Calculated properties

| Crystal | Symmetry | Case | Functional | Remark | Result |
|---|---|---|---|---|---|
| wurtzite gallium nitride | - | Ir dopant on a Ga site, q = -1, S = 3/2, approximately C_3v symmetry | r2SCAN on HSE06 geometries | - | net spin on all the Ga atoms 0.19 electrons; net spin on all the Ir atoms 1.93 electrons; net spin on all the N atoms 0.88 electrons |
| bare tantalum (110) facet | - | etch step SF6(g) → F (on 2 Ta) + 4 F (each on 3 Ta) + SF (on 4 Ta) (SF6 breaking its S-F bond), surface area of 1.23 nm² per cell | transition-state theory on r2SCAN+rVV10 | not checked against measurements | log10 of the rate of crossing the barrier in s⁻¹ (from the gas at 1 Torr, per free site, 250 °C) 4.4; log10 of the rate of crossing the barrier in s⁻¹ (from the gas at 1 Torr, per free site, 600 °C) 4.2 |
| surface reaction Si2H6* → SiH3SiH2* + H* on CoSi (100), Co/Si-terminated, carrying 1.9 EtCp per nm² beforehand | - | in-plane cell area 1.56 nm² | rev-vdW-DF2 | this method missed its lab check on clean surfaces' barriers | reverse activation barrier from the separately adsorbed products 0.67 eV; energy of the transition state relative to the gas-phase reactant -2.13 eV |
| gaseous CoI(CO) | - | name: carbonyliodocobalt | binary-encounter-Bethe (BEB) theory on Hartree-Fock orbitals with an ωB97M-V threshold | not checked against measurements; its ionization threshold is unsure | electron-impact ionization rate coefficient (Maxwellian electrons, kT = 2 eV) 7.8e-16 m³/s; electron-impact ionization rate coefficient (Maxwellian electrons, kT = 3 eV) 4.7e-15 m³/s; electron-impact ionization rate coefficient (Maxwellian electrons, kT = 5 eV) 2.3e-14 m³/s; electron-impact ionization rate coefficient (Maxwellian electrons, kT = 10 eV) 9.5e-14 m³/s |
| one-electron, one-H⁺ reduction of the aqueous dianion [WO2Cl2(OH)2]²⁻ giving [WOCl2(OH)3]²⁻ | - | - | PBE0-D3(BJ)/SMD//B3LYP-D4 with no outer waters | the same calculation in ωB97M-V/SMD missed its lab check; the method's mean absolute error on like measurements is 0.38 V | standard reduction potential vs SHE -0.55 V |
| the reaction CH2CC* → CHCC* + H* on Al/Cu-terminated η2-CuAl(001) (axes b < c < a) | - | - | harmonic transition-state theory on rev-vdW-DF2 | this method missed its lab check on barriers | log10 of the forward rate constant in s⁻¹ (200 °C) 1.7; log10 of the forward rate constant in s⁻¹ (300 °C) 3.7; log10 of the forward rate constant in s⁻¹ (400 °C) 5.2; log10 of the backward rate constant in s⁻¹ (300 °C, per site at unit coverages) 7.3 |
| the reaction Ir(CH2CHCH2)3* → Ir(CH2CHCH2)2(CH2CHCH)* + H* on Ir(111) precovered with 5.6 CO per nm² | - | 1.61 nm² cell | r2SCAN+rVV10//rev-vdW-DF2 | the same calculation in rev-vdW-DF2 missed its lab check on clean surfaces' barriers; the barrier may be too high, as the path starts above the reactants' lowest state; any barrier to entering the layer is left out | energy of the transition state relative to the gas-phase reactant -0.89 eV |
| gaseous TaF4(OiPr) | - | name: tetrafluoro(isopropoxo)tantalum | binary-encounter-Bethe (BEB) theory on G0W0 levels//ωB97X-D3(BJ) | not checked against measurements | total electron-impact ionization cross section at 15 eV 0.506 Å²; total electron-impact ionization cross section at 20 eV 3.72 Å²; total electron-impact ionization cross section at 30 eV 9.45 Å²; total electron-impact ionization cross section at 50 eV 15.1 Å²; total electron-impact ionization cross section at 70 eV 17.2 Å²; total electron-impact ionization cross section at 100 eV 17.9 Å² |
| reaction Ru(C2H5)Cp(CO)2* → Ru(CH3CH)Cp(CO)2* + H* on Ru(10-11) | - | - | r2SCAN+rVV10//rev-vdW-DF2 | this method puts whole depositions too far uphill; an adsorbate's ring lies on the surface, and has nearly left its metal | reaction energy (each species adsorbed separately) -1.18 eV |
| cadmium-doped GaAlAs2 (P-4m2) containing 6.8×10²⁰ cm⁻³ of substitutional Cd_Al (6.25% of that sublattice) | - | non-SOC calculation, ordered alloy host at its undoped r2SCAN lattice constants, periodic neutral impurity array | LAK on r2SCAN geometries | the same calculation in HSE06 missed its lab check | rise of the absorption edge 0.086 eV; optical effective mass of the holes 0.534 m_e; unscreened plasma energy 1.33 eV |
| thermal ALD of CoAl on Al/Co-terminated CoAl(110) from Co(tmeda)Cl2, then AlH3(N(CH3)3) | - | doses: 10 Pa for 2 s then 100 Pa for 10 s, with 5 s purges, tmeda: tetramethylethylenediamine | a mean-field microkinetic model on r2SCAN+rVV10//rev-vdW-DF2 (worse than guessing on published processes) | this model missed its lab check; the model has no sink for the precursor's carbon, so any that stays limits growth; the slab's lower magnetic state isn't used; the cycles deposit an excess of the co-reactant's metal, with solid AlN favoured; the co-reactant alone keeps depositing its own metal | net Al growth per cycle (100 °C) 26000 atoms/nm²; net Co growth per cycle (100 °C) 0.00 atoms/nm²; net Al growth per cycle (200 °C) 1.7e+06 atoms/nm²; net Co growth per cycle (200 °C) 0.00 atoms/nm²; net Al growth per cycle (300 °C) 15000 atoms/nm²; net Co growth per cycle (300 °C) 0.00 atoms/nm² |
| H at the Σ13 (510)[001] symmetric tilt grain boundary in fcc Cu | - | interstitial, 1.02 solute atoms per nm² | LAK + Landauer transport | the same calculation in r2SCAN missed its lab check on pure metals' clean boundaries; may not be converged | specific resistance added to the clean boundary's 0.026 fΩ m²; specific resistance 0.141 fΩ m²; mean electron reflection probability 13.7 %; Landauer conductance per area 0.9713 ×10¹⁵ S/m² |
| amorphous InGaZnO4 | - | In atom (bonded to 4 O; to 5 O without the defect; 2.57 Å from the defect) at an O vacancy (charge +2; the missing O was bonded to 1 In, 1 Ga and 2 Zn; nearest metals Zn at 2.2 Å, Zn at 2.4 Å, Ga at 2.5 Å, In at 2.6 Å and Ga at 3.5 Å) | r²SCAN | such values missed their lab check, which had only other elements; a learned potential made the glass | quadrupole coupling C_Q of ¹¹⁵In -357 MHz; field-gradient asymmetry η 0.74 |
| pristine Mo(110) slab | - | band of the antisymmetric deformation of CH3 bonded to three Mo (mixed with the umbrella of CH3 bonded to three Mo; the lower in wavenumber of 2 such; one mode per cell) at the reacting site after the step OMe* → O* + CH3* (earlier: OMe is adsorbed alone), in-plane cell area of 1.1 nm² | rev-vdW-DF2 | not checked against measurements; the product may have lower forms | infrared intensity (per cell, field normal to the surface) 3.6 km/mol |
| Al4Sb3As | P-43m | Ni dopant on an Al site, ordered phase of the alloy | DD-RSH-CAM | spin-orbit coupling matters here, and is left out; less sure for a partly filled d or f shell; this method missed its lab check | transition level above valence band (0/-1) 0.06 eV; transition level below conduction band (0/-1) 1.41 eV |
| zirconium disilicide | Cmcm | Fe_i migration, with b the longest axis and c the shortest | optB86b-vdW on r2SCAN geometries | not checked against measurements | migration barrier (within the (010) plane) 3.92 eV; upper bound on the migration barrier (in all three dimensions) 5.08 eV; solution energy at the highest saddle (against bulk Fe) 2.89 eV |
| the reaction SiCl2* → SiCl* + Cl* on Si-terminated Mo3Si(110) precovered with 14.8 Si per nm² | - | 1.35 nm² cell | RPBE//rev-vdW-DF2 | the layer has a lower arrangement that the search missed | energy of the transition state relative to the gas-phase reactant -0.49 eV; energy of the transition state less that on the clean surface, both relative to the gas 0.86 eV |
| ferroelectric orthorhombic hafnium oxide | - | F–La defect pair (F_O–La_Hf), charge -1, spin 1/2, on the O site with 3 Hf at a mean 2.10 Å, about C1 symmetry, nucleus: O with 4 Hf at 2.12 to 2.22 Å, 2.12 Å from the atom with the most spin | DD-PBE0 on HSE06 geometries | this charge is never the stable one; the electron may be partly the host's own | isotropic ¹⁷O hyperfine coupling a -10.4 MHz; axial ¹⁷O hyperfine coupling b (A∥ = a + 2b) -7.39 MHz; quadrupole coupling eQVzz/h of ¹⁷O 0.86 MHz; net spin on the atom (in its Voronoi cell) 0.096 electrons |
| joint attack of HF and H3O⁺ on Si(OH)3-OGa(OH)2(H2O) (a cluster representing gallium silicate) that breaks the Si–O bond in water | - | associative reaction path, 1 M etchant as a preformed complex, 3 added explicit waters | r2SCAN-D4/SMD//B3LYP-D4 | this method missed its lab check; includes the metal's uptake of water; the metal may hold too few waters; forms with a further bridge, which can be much lower, were left out | Gibbs energy of the reactant complex relative to the separated reactants (25 °C) -54.1 kJ/mol; Gibbs energy of the first transition state relative to the separated reactants (Si-F forms, 25 °C) -8.9 kJ/mol; Gibbs energy of the first intermediate relative to the separated reactants (adduct, 25 °C) -20.1 kJ/mol; Gibbs energy of the second transition state relative to the separated reactants (2 H transfers, 25 °C) -10.3 kJ/mol; Gibbs energy of the second intermediate relative to the separated reactants (adduct, 25 °C) -21.7 kJ/mol; Gibbs energy of the third transition state relative to the separated reactants (H transfer, 25 °C) -1.3 kJ/mol |
| OH-terminated α-cristobalite SiO2(101) with 4.9 OH nm⁻² as single silanols | - | reaction Sn-O-H* + InMe3 → Sn-O-InMe2* + CH4 (next cycle's ligand exchange; following O-H* + SnCl4 → O-SnCl3* + HCl and then O-SnCl3* + H2O → O-SnCl2(OH)* + HCl and then O-SnCl2(OH)* + H2O → O-SnCl(OH)2* + HCl and then O-SnCl(OH)2* + H2O → O-Sn(OH)3* + HCl; the grafted Sn is bonded to one O and one OH of the surface), in-plane supercell area of 1.63 nm² | rev-vdW-DF2//r2SCAN+rVV10 | not checked against measurements; other bonds change too; the starting surface has a lower form | reaction energy (from the separated reactants to the separated products) -1.70 eV; reaction energy (from the separated reactants to the adsorbed products, before desorption) -1.79 eV; desorption energy of the gaseous product 0.09 eV |
| near-interface V_O–H defect in the m-HfO2(001)/a-SiO2 stack | - | interface 1, 5.9 Å deep in the monoclinic HfO2 | HISS | one site in one model; not checked against measurements | binding energy (positive if bound) relative to a free H atom (charge +1 before and after) 3.87 eV; binding energy (positive if bound) relative to a free H atom (charge 0 before and after) 2.56 eV; binding energy (positive if bound) relative to a free H atom (Fermi level at mid-gap of monoclinic HfO2) 2.99 eV |
| C2H4 adsorbed on Ge(100)-(2×1), with one H on each dimer atom | - | coverage 0.78 per nm², intact | r2SCAN+rVV10 | not checked against measurements; at best metastable, as a reacted form is lower in r2SCAN+rVV10 | adsorption energy (negative if bound) -0.17 eV |
| Ca and Hf co-doped wurtzite AlN (8.33% and 8.33% of cation sites, respectively) | - | (0001) epitaxial film, biaxial strain of +2%, alloy modelled by one Al40Ca4Hf4N48 SQS, spatially uniform P reversal passing through hexagonal BN-like layers | r²SCAN | the same calculation in r2SCAN+rVV10 missed its lab check; real films switch at far lower fields | intrinsic coercive field from the path's steepest slope (forward) 24.0 MV/cm; intrinsic coercive field from the path's steepest slope (backward) 23.0 MV/cm |
| B/P co-doped amorphous silica (3 B and 2 P per 14 Si, Si28B6P4O75 supercell) | - | reaction P=O + HCl → P(Cl)-OH of one molecule with one P=O bond, mean value for 2 representative bonds | PBE0-D3(BJ) on r2SCAN+rVV10 geometries | barely checked against measurements; the glass is a bond-switching model; probably about 0.2 eV too low, to judge by coupled cluster on molecules; many such bonds gave no path; the molecule may have easier ways to react | activation barrier (from the molecule's lowest state beside the bond) 1.35 eV |